Computed values

V(SO4)2 (vanadium(IV) sulfate) (C2/m) | r²SCAN+U+rVV10 | effective mass of electrons along the crystallographic c axis: 0.88 m₀
Ba3Si2 (P43212) | r²SCAN | in-plane (ab) electron effective mass: 2.1 m₀ | effective mass of electrons along the crystallographic c axis: 1.9 m₀
Li3TeO4H (P21/m) | r²SCAN+rVV10 | m_e* at 9° from the (100) plane normal: 1.4 m₀ | effective mass of electrons along the crystallographic b axis: 2.2 m₀ | effective mass m_n* for electrons 9° away from the c axis: 2.6 m₀
Mn2SCl2 (P-3m1) | r²SCAN+rVV10 | in-plane (ab) electron effective mass: 1.0 m₀